DFT results

Compound, System, Theory, Reaction entropy at 298 K and 1 bar [J/(mol K)], Zero-point contribution to the reaction enthalpy [kJ/mol]
gas-phase protolysis Co(acac)2 + (CH3)3CNH2 → Co((CH3)3CNH)(acac) + Hacac, "Hacac: acetylacetone (enol), acac: acetylacetonate", ωB97X-D3(BJ), 28.6, -3.7
gas-phase formation of WH3F3 and SiH3F from WH2F4 and SiH4 via ligand exchange, -, ωB97X-D3(BJ), 28.0, 0.5